Calculated properties

Within r2SCAN, Snᵢ diffusion in zinc-blende ZnS (+2 charge state) (remark: In r2SCAN a form with the displaced host atom further from the guest, or the host further rearranged, lies up to 0.2 eV below the lowest compact form) is found to have a migration barrier (in all three dimensions) of 0.34 eV. Tiᵢ diffusion in 3C-carborundum (+4 charge state) was studied in HSE06, where its migration barrier (in all three dimensions) equals 3.65 eV. Wᵢ diffusion in zinc-blende ZnTe (neutral, unpaired electrons: 4) was studied in HSE06 (remark: The search reached its limit of time before it had tried every likely hop, so a lower path is likelier than usual; this method missed its lab check), where its migration barrier (in all three dimensions) equals 0.81 eV. S migration by the interstitial mechanism in BN in F-43m (zinc-blende, charge 0) was studied in HSE06, where its migration barrier (in all three dimensions) equals 4.87 eV. Within r2SCAN, vacancy-mediated antimony diffusion on the arsenic sublattice in zinc-blende aluminium arsenide (+1 charge state) (remark: The lowest form's or the saddle's largest moves, in the smaller cell and then in HSE06, add up to over 0.8 Å, so HSE06's value is less sure) is found to have a migration barrier (in all three dimensions) of 2.91 eV and a top of the highest hop in which the guest moves of 2.25 eV. Within RPA+ on r2SCAN's orbitals, Oᵢ diffusion in wurtzite gallium(III) nitride (neutral) (remark: this method missed its lab check) is found to have a migration barrier (within the (0 0 1) plane) of 1.79 eV. Liᵢ diffusion in wurtzite beryllia (+1 charge state) was studied in HSE06, where its migration barrier (within the (0 0 1) plane) equals 1.32 eV. Within r2SCAN, Br migration by the interstitial mechanism in ZnSe (zinc-blende, charge +1) (remark: this method missed its lab check) is found to have a migration barrier (in all three dimensions) of 0.66 eV.